Calculated properties

| Crystal | System | Functional | Remark | Result |
|---|---|---|---|---|
| W(110) (clean surface) | reaction Mo(NtBu)2(NMe2)2 → Mo(NtBu)2(NMe2)* + NMe2* (Mo(NtBu)2(NMe2)2 = bis(tert-butylimido)bis(dimethylamido)molybdenum) at a full inhibitor layer of aniline (bound by aniline → C6H6N* + ½ H2; 2.0 per nm²), surface cell area 1.48 nm², p = 10 Pa | transition-state theory on r2SCAN+rVV10 | not checked against measurements; an unconfirmed saddle; with estimated vibrations | base-10 logarithm of the Arrhenius A factor for reaction from the adsorbed precursor state in s⁻¹ at 250 °C 9.3; log k (base 10, k in s⁻¹) for the surface reaction from the adsorbed state at 250 °C 0.0 |
| amorphous SiO2 with 4.1×10¹⁴ OH/cm² | reaction O-[C3H9Si]* + AlMe3 → O-AlMe2* + [C3H9Si]Me (AlMe3 = trimethylaluminium) at a full inhibitor layer of (dimethylamino)trimethylsilane (bound by SiMe3(NMe2) + H* → SiC3H9* + C2H7N; 2.8 per nm²), less one molecule per cell,, surface cell area 1.45 nm², p = 10 Pa | transition-state theory on r2SCAN+rVV10 | not checked against measurements; one patch of a glass that a learned potential made; the slab has a lower form; with estimated vibrations | base-10 logarithm of the Arrhenius A factor for reaction from the adsorbed precursor state in s⁻¹ at 250 °C 13.1; log k (base 10, k in s⁻¹) for the surface reaction from the adsorbed state at 250 °C -7.3 |
| Mo(110) (clean surface) | reaction [C5H7O2]* + MoCp2H2 → H* + [C5H7O2]MoH(C5H5)2* (MoCp2H2 = bis(cyclopentadienyl)dihydridomolybdenum) at a full inhibitor layer of acetylacetone (enol) (bound by Hacac → C5H7O2* + ½ H2; 3.3 per nm²), surface cell area 1.54 nm², p = 10 Pa | transition-state theory on r2SCAN+rVV10 | not checked against measurements; from a constrained structure, not a true saddle; its electronic state is in doubt; with estimated vibrations | base-10 logarithm of the Arrhenius A factor for reaction from the adsorbed precursor state in s⁻¹ at 250 °C 11.9; log k (base 10, k in s⁻¹) for the surface reaction from the adsorbed state at 250 °C -49.0 |
| amorphous HfO2 with 6.7×10¹⁴ OH/cm² | reaction O-H* + MoO2Cl2 → O-MoO2Cl* + HCl at a full inhibitor layer of butylphosphonic acid (bound by BuPO3H2 + OH* → PC4H10O3* + H2O; 3.3 per nm²), surface cell area 1.19 nm², p = 10 Pa | transition-state theory on r2SCAN+rVV10 | not checked against measurements; one patch of a glass that a learned potential made; with estimated vibrations | base-10 logarithm of the Arrhenius A factor for reaction from the adsorbed precursor state in s⁻¹ at 400 °C 13.2; log k (base 10, k in s⁻¹) for the surface reaction from the adsorbed state at 400 °C 6.6 |
| a-Si3N4 with 4.3 NH2/nm² and 4.3 NH/nm² | reaction N-H* + Ru(tmm)(CO)3 → N-Ru(CO)3(tmm·H)* (Ru(tmm)(CO)3 = tricarbonyl(trimethylenemethane)ruthenium) at a full inhibitor layer of benzotriazole (bound by benzotriazole + NH2* → C6H4N3* + NH3; 3.4 per nm²), less one molecule per cell,, surface cell area 1.16 nm², p = 10 Pa | transition-state theory on r2SCAN+rVV10 | not checked against measurements; from a constrained structure, not a true saddle; its edge-sharing tetrahedra may be unusually reactive; one patch of a glass that a learned potential made; the slab has a lower form; the true top may be higher; with estimated vibrations | base-10 logarithm of the Arrhenius A factor for reaction from the adsorbed precursor state in s⁻¹ at 250 °C 13.2; log k (base 10, k in s⁻¹) for the surface reaction from the adsorbed state at 250 °C -0.3 |
| Ru(0001) (clean surface) | reaction [C6H15O3Si]* + HfI4 → I* + [C6H15O3Si]HfI3* at a full inhibitor layer of trimethoxy(propyl)silane (bound by Si(nPr)(OMe)3 → SiC6H15O3* + ½ H2; 1.9 per nm²), surface cell area 1.57 nm², p = 10 Pa | transition-state theory on r2SCAN+rVV10 | not checked against measurements; from a constrained structure, not a true saddle; the top may be a constrained point on the way into the layer; with estimated vibrations | base-10 logarithm of the Arrhenius A factor for reaction from the adsorbed precursor state in s⁻¹ at 250 °C 13.0; log k (base 10, k in s⁻¹) for the surface reaction from the adsorbed state at 250 °C 11.9 |
| Cu(111) (clean surface) | reaction MoCl5 → MoCl5* (between the inhibitors) at a full inhibitor layer of butanethiol (bound by BuSH → C4H9S* + ½ H2; 6.1 per nm²), less one molecule per cell,, surface cell area 1.48 nm², p = 10 Pa | transition-state theory on r2SCAN+rVV10 | not checked against measurements; each molecule is taken to wait as the bound ion; from a constrained structure, not a true saddle; the adsorbed precursor is ionized, so this holds only at about one per cell; the top may be a constrained point on the way into the layer; with estimated vibrations | base-10 logarithm of the Arrhenius A factor for reaction from the adsorbed precursor state in s⁻¹ at 400 °C 12.2; log k (base 10, k in s⁻¹) for the surface reaction from the adsorbed state at 400 °C 9.9 |
| clean (100) surface of TiN | reaction SiMe2(nBu)(NMe2) → C8H20NSi* + H* (by C-H scission, with the H going to the surface's N; SiMe2(nBu)(NMe2) = butyl(dimethylamino)dimethylsilane), surface cell area 1.16 nm², p = 10 Pa | transition-state theory on r2SCAN+rVV10 | this method missed its lab check on sticking probabilities; crowded by its periodic images; with estimated vibrations | base-10 logarithm of the Arrhenius A factor for reaction from the adsorbed precursor state in s⁻¹ at 250 °C 12.3; log k (base 10, k in s⁻¹) for the surface reaction from the adsorbed state at 250 °C 2.5 |